DFT results

crystal; space group; system; theory; remark; result; observed
MgCu2SbS4; I-42m; neutral Mg vacancy, 32-atom cell; HSE; -; DOS near EF (about ±0.4 eV) 0.159 states/eV per atom; -
hexagonal GaTe; P63/mmc; Sc substituting for Te, 1 in 16; PET-OMat-S (machine-learned potential); doubtful: it includes the strain energy of another functional's geometry; energy of substitution 1.72 eV; -
MgZnGa6; P4/mmm; -; SG4; -; DOS near EF (about ±0.4 eV) 0.365 states/eV per atom; -
V3Cr4; R-3; Sn-for-vanadium substitution, on 1 of 12 sublattice sites; r2SCAN+SOC; -; DOS near EF (about ±0.4 eV) 0.885 states/eV per atom; -
HfSi3O8; Immm; -; SevenNet-l3i5 (machine-learned potential); doubtful: the cell and its end members may not have kept one structure; alloy formation enthalpy from the P42/mnm parent compounds HfO2 and SiO2 150.2 meV atom⁻¹; -
TiTaO4(010) surface; P2/c; thickness t = 5.6 Å; r²SCAN; -; magnetic moment 0.17 Bohr magnetons per atom; -
RuCoAl2; Cmmm; -; r²SCAN; -; volume per atom 12.3 Å³/atom; -
La2Pd4P3; I-4m2; -; r2SCAN+SOC; -; DOS near EF (about ±0.2 eV) 0.224 states/eV per atom; -
Sc4Rh2PdZn; R-3m; neutral Zn-site vacancy, 32-atom simulation cell, with respect to the elemental phases; HSE; doubtful: it includes the strain energy of another functional's geometry; energy of formation 0.66 eV; -
bcc Fe(110) surface; Im-3m; thickness t = 5.9 Å; r²SCAN; -; magnetic moment 2.82 Bohr magnetons per atom; -
Ba2AuSb; Fm-3m; (110) surface, 14.3 Å film; PBEsol+D3; -; valence band maximum below the vacuum level 3.17 eV; -
TiTe; P4/nmm; -; rVV10; -; ΔEf -0.60 eV atom⁻¹; -
δ′-Ti2N; I41/amd; Cd substituting for Ti, 1 in 20; r2SCAN+rVV10+SOC; -; DOS near EF (about ±0.4 eV) 0.504 states/eV per atom; -
CsRbSrSe2O8; R3m; -; r²SCAN; -; volume per atom 17.2 Å³/atom; -
KTl2Br3(010) surface; Immm; thickness t = 16.4 Å; LDA; doubtful: it includes the strain energy of another functional's geometry; specific surface energy 0.15 J m-2; -
Nb8Ni(100) surface; I4/mmm; thickness t = 9.6 Å; HSE; doubtful: it includes the strain energy of another functional's geometry; specific surface energy 2.66 J m-2; -
TaAgS2; P63/mmc; (10-10) surface, 14.2 Å film; HISS+SOC; doubtful: it includes the strain energy of another functional's geometry; specific surface energy 1.13 J m-2; -
Sc2PbHfO6; R3; Cd substituting for Sc (site 2 of 2), 1 in 8; HSE; doubtful: it includes the strain energy of another functional's geometry; energy of substitution 7.90 eV; -
Nb6MoRu; I4/mmm; Ir substituting for Ru, 1 in 4; r²SCAN; -; "cell parameter a 4.569 Å; length of lattice vector c 13.10 Å; average nearest-neighbor distance at the 8-coordinate dopant site 2.795 Å; change in average atomic volume 0.117 %"; -
Mg3Sc3Pd2Au; -; film, in (10-10) orientation,, slab thickness of about 12 Å, indexed in the ordered cell, Mg atoms nearest the surface replaced with In; vdW-DF-cx; -; DOS near EF (about ±0.2 eV) 0.806 states/eV per atom; -
NiO; R-3m; -; GGA-PBEsol; -; "cell parameter a 2.923 Å; length of lattice vector c 7.086 Å"; a = 4.18 Å (NaCl type, rhombohedrally distorted)
In2AlP3; P21; neutral Al-site vacancy, supercell of 24 atoms; r²SCAN; -; "theoretical max. energy gap near EF 0.400 eV; theoretical highest occupied to lowest unoccupied eigenvalue gap 0.000 eV"; -
Hf3Ti2Ge3; P63/mcm; neutral native Ge interstitial, supercell of 32 atoms; HSE; -; DOS near EF (about ±0.4 eV) 0.365 states/eV per atom; -
LaRhGe; I41md; -; GGA-PBEsol; -; volume per atom 22.0 Å³/atom; -
YAl4Sn; F-43m; neutral Y-on-Sn antisite, 48-atom cell, from the pure elements; r²SCAN; -; energy of formation -2.59 eV; -
BaMg4Ge2Si; P4/mmm; neutral Si vacancy, 32-atom cell, from the pure elements; PET-OMAD-S (machine-learned potential); -; energy of formation 1.71 eV; -
SrCaNI; P63mc; Te substituting for I, 1 in 8; optB86b-vdW; doubtful: the moment doesn't fit the electron count, so bands are partly filled on this k-mesh; "theoretical max. energy gap near EF 1.938 eV; theoretical highest occupied to lowest unoccupied eigenvalue gap 0.000 eV"; -
Sc3Hf; Pmmn; -; HSE; -; DOS near EF (about ±0.4 eV) 1.147 states/eV per atom; -
TiPtNiZn; I-4m2; -; r²SCAN; -; DOS near EF (about ±0.4 eV) 0.575 states/eV per atom; -
Sc2ZrO; Cmmm; -; SCAN+rVV10; -; DOS near EF (about ±0.4 eV) 0.848 states/eV per atom; -
BeAg2I4; I-42m; -; HSE; -; "cell parameter a 6.601 Å; length of lattice vector c 11.67 Å"; -
CaCuIn(10-10) surface; P-62m; thickness t = 6.4 Å; PET-OMat-S (machine-learned potential); -; specific surface energy 0.77 J m-2; -